TiHfSb (space group I4mm), using the TiNbSb cell parameters; r2SCAN meta-GGA; mean nearest-neighbour distance 2.890 angstrom; mean Hf-site bond distance (CN = 10) 2.928 angstrom
RbRhF6 (space group R-3m); DFT (PBEsol); DOS within ~0.2 eV of E_F 0.897 states/eV per atom; spin polarization ratio near the Fermi energy -100 %; G_VRH 6.36 GPa; polycrystalline Young's modulus (Hill) 16.75 GPa; C11 27.76 GPa; C12 12.41 GPa
GeGa2O4 (space group Ama2), biaxial ε_∥ = +1%, (010) plane; r2SCAN meta-GGA; a-axis lattice constant 8.368 angstrom; unit cell dimension b 9.701 angstrom; c-axis lattice parameter 5.128 angstrom; crystal density 4.405 g/cm3; mean nearest-neighbour distance 1.838 angstrom; shortest center-to-vertex distance in the Ga coordination polyhedron 1.781 angstrom
Ti2GeN (space group P63/mmc); optB88-vdW; E_f -1.30 eV/atom